We ran GFN1-xTB (tight binding) on tungsten trisulfide in Pm-3m ((001) in-plane biaxial strain of +3%) and found that its elastic strain energy is 35.61 meV/atom and its average in-plane normal stress (+ tensile, − compressive) is 6.805 GPa.
When RbKLa2Te4 in C2/m (+1.5% uniaxial strain along [001]) is calculated with PBE, the elastic strain energy is 0.988 meV/atom and the uniaxial normal stress (compression negative) is 0.534 GPa.
We ran PET-MAD-S 1.6 (machine-learned potential) on InBNSb in P3m1 ((0001) in-plane biaxial strain of +2.4%) and found that its elastic strain energy is 13.49 meV/atom and its average in-plane normal stress (+ tensile, − compressive) is 4.933 GPa.
When Pb2Sn2S3Se in R3m (+5.4% shear strain between [0001] and [1-100]) is calculated with LDA, the elastic strain energy is 10.76 meV/atom and the shear stress σs is 2.399 GPa.
When TaW2Mo in P2/m (under uniaxial strain of -2% in the [010] direction) is calculated with EAM (force field), the elastic strain energy is 6.746 meV/atom and the uniaxial normal stress (compression negative) is -6.582 GPa.
When Ba2Mn2Sb2O in P63/mmc (-1.5% uniaxial strain along [0001], other dimensions held) is calculated with PET-OMat-S (machine-learned potential), the elastic strain energy is 1.243 meV/atom and the uniaxial normal stress (compression negative) is -0.918 GPa.
When BaSr2Cl6 in P-6 (-1.5% biaxial strain in the (0001) plane) is calculated with PBEsol, the elastic strain energy is 2.898 meV/atom and the average in-plane normal stress (+ tensile, − compressive) is -1.169 GPa.
When CoCu3 in R-3m ((11-20) in-plane biaxial strain of -1.5%) is calculated with MACE-MPA-0 (machine-learned potential), the elastic strain energy is 4.260 meV/atom and the average in-plane normal stress (+ tensile, − compressive) is -3.958 GPa.
When scandium niobate in Cmmm ((010) in-plane biaxial strain of -1.2%) is calculated with MACE-MPA-0 (machine-learned potential), the elastic strain energy is 5.842 meV/atom and the average in-plane normal stress (+ tensile, − compressive) is -6.501 GPa.
When a two-dimensional crystal of tungsten disulfide (under an in-plane biaxial strain of +2%) is calculated with revPBE, the elastic strain energy is 11.45 meV/atom and the average in-plane stress (tensile positive) is 3.192 N/m.
We ran Tersoff (force field) on SiGe in R-3m (+3% (10-10) biaxial strain, out-of-plane dimension fixed) and found that its elastic strain energy is 23.68 meV/atom and its average in-plane normal stress (+ tensile, − compressive) is 5.571 GPa.
We ran PET-OMat-S (machine-learned potential) on WMo2Si6 in C222 ((010) in-plane biaxial strain of -0.5%) and found that its elastic strain energy is 1.016 meV/atom and its average in-plane normal stress (+ tensile, − compressive) is -2.361 GPa.
When VFe2Sn in I4/mmm ((100) in-plane biaxial strain of +1.5%) is calculated with SevenNet-l3i5 (machine-learned potential) (remark: doubtful), the elastic strain energy is 1.990 meV/atom and the average in-plane normal stress (+ tensile, − compressive) is 1.643 GPa.
We ran PET-MAD-S 1.6+D3(BJ) (machine-learned potential) on Ga5P2As2Sb in R3m (-2.4% biaxial strain in the (10-10) plane, other dimensions held) and found that its elastic strain energy is 14.15 meV/atom and its average in-plane normal stress (+ tensile, − compressive) is -4.462 GPa.
We ran PET-OMAD-S (machine-learned potential) on LiMg2Pt in Fm-3m (+1% (001) biaxial strain, out-of-plane dimension fixed) and found that its elastic strain energy is 1.511 meV/atom and its average in-plane normal stress (+ tensile, − compressive) is 1.477 GPa.
When La2Ni2GaAs in Imm2 ((001) in-plane biaxial strain of +0.5%) is calculated with SevenNet-0 (machine-learned potential), the elastic strain energy is 0.207 meV/atom and the average in-plane normal stress (+ tensile, − compressive) is 0.323 GPa.
We ran PET-OMAD-S (machine-learned potential) on ZrGe3Si2N8 in C2 ((001) in-plane biaxial strain of +3%) and found that its elastic strain energy is 19.99 meV/atom and its average in-plane normal stress (+ tensile, − compressive) is 9.199 GPa.
When Sc3InN4 in C2/m (+1.5% uniaxial strain along [001]) is calculated with PET-OMat-S (machine-learned potential), the elastic strain energy is 2.614 meV/atom and the uniaxial normal stress (compression negative) is 4.735 GPa.
We ran CHGNet 0.3.0+D3(BJ) (machine-learned potential) on quartz (silica) in P3_221 (uniaxially strained by +3% along [1-100], zero transverse strain) and found that its elastic strain energy is 2.530 meV/atom and its uniaxial normal stress (compression negative) is 2.124 GPa.
When boron nitride in P-6m2 ((0001) in-plane biaxial strain of -3%) is calculated with LDA, the elastic strain energy is 61.13 meV/atom and the average in-plane normal stress (+ tensile, − compressive) is -40.21 GPa.
We ran PET-MAD-S 1.6 (machine-learned potential) on a two-dimensional crystal of CuSnO2 (under an in-plane biaxial strain of -0.75%) and found that its elastic strain energy is 1.479 meV/atom and its average in-plane stress (tensile positive) is -0.892 N/m.
When MgCd2Zn2O5 in C2/m (-0.75% uniaxial strain along [100]) is calculated with PBE, the elastic strain energy is 0.325 meV/atom and the uniaxial normal stress (compression negative) is -1.089 GPa.
We ran PET-OMat-S (machine-learned potential) on Ga3V3N8 in Pm (under uniaxial strain of -1.5% in the [001] direction) and found that its elastic strain energy is 0.685 meV/atom and its uniaxial normal stress (compression negative) is -1.066 GPa.
When Co2NiSi6 in I4/mmm (+1% biaxial strain in the (100) plane) is calculated with PET-OMat-S (machine-learned potential), the elastic strain energy is 1.838 meV/atom and the average in-plane normal stress (+ tensile, − compressive) is 2.215 GPa.